First-principles data

According to r2SCAN ΔSCF, the Nb-H pair (Nb(W)–H(i)) in 2H-tungsten diselenide (#194) (2H polytype, at the measured lattice, charge 0, atom: Nb with 1 H at 1.98 Å, 6 Se at 2.55 to 2.59 Å and 2 W at 3.27 Å, part of the defect) (remark: such values missed their lab check, which had only other elements) has a Nb 3d XPS chemical shift vs. Nb on the W site (q = -1) of 0.69 eV, an initial-state component of the Nb 3d XPS chemical shift, referenced to niobium substituting for tungsten in the -1 charge state of 0.65 eV and a final-state contribution to the Nb 3d core-level shift relative to Nb on the W site in charge state -1 of 0.04 eV.